{"formula": "homogeneous gas-phase silylation step NbF5 + SiH4 → Nb(SiH3)F4 + HF", "xc": "transition-state theory with Eckart tunneling on r²SCAN-D4//ωB97X-D3(BJ)", "remark": "not checked against measurements", "log10 k at 100 °C (high-pressure limit, k in cm³ molecule⁻¹ s⁻¹)": -35.5, "log10 k at 200 °C (high-pressure limit, k in cm³ molecule⁻¹ s⁻¹)": -30.7, "log10 k at 300 °C (high-pressure limit, k in cm³ molecule⁻¹ s⁻¹)": -27.5, "log10 k at 400 °C (high-pressure limit, k in cm³ molecule⁻¹ s⁻¹)": -25.2}
{"formula": "gaseous AlCp⁺", "case": "doublet, cation of: (cyclopentadienyl)aluminium", "xc": "ωB97X-D3(BJ)", "Hirshfeld charge of the aluminum atom [e]": 0.67, "Hirshfeld charge on the Cp ligand [e]": 0.33, "spin population (Hirshfeld) of the aluminum atom": 0.85, "cyclopentadienyl ligand spin population from Hirshfeld analysis": 0.14}
{"formula": "Rh(C2H5)(CO)2(ads) → Rh(CO)2(ads) + C2H5(ads) on mixed-terminated (Al/Rh) RhAl(110)", "xc": "RPBE//rev-vdW-DF2", "remark": "this method puts whole depositions too far uphill", "Δ_rE for separately adsorbed species [eV]": -0.21}
{"formula": "decomposition SiHCl* → SiCl* + H* over MnP-structured RhSi (011), Si termination, axes b < a < c", "xc": "RPBE//rev-vdW-DF2", "remark": "not checked against measurements", "Δ_rE for separately adsorbed species [eV]": -0.14}